Simulation summary

Calculations on tetragonal ScGa2AlN4 (P-42m) with PET-MAD-S 1.6 (machine-learned potential) yield a lowest optical phonon at the zone centre (negative if imaginary) of 195.2 cm⁻¹.

Calculations on orthorhombic ordered WS1.5Te0.5 (Imm2) with MACE-MPA-0+D3(BJ) (machine-learned potential) yield a lowest optical phonon at the zone centre (negative if imaginary) of 16.89 cm⁻¹.

With DFT-LDA, we obtain for cubic Si3N4 (I-43d) (on the lattice of Ge3N4) a lowest optical phonon at the zone centre (negative if imaginary) of 277.5 cm⁻¹.

Calculations on trigonal Ca4As2S (P3m1) with SevenNet-0 (machine-learned potential) yield a lowest optical phonon at the zone centre (negative if imaginary) of 42.46 cm⁻¹.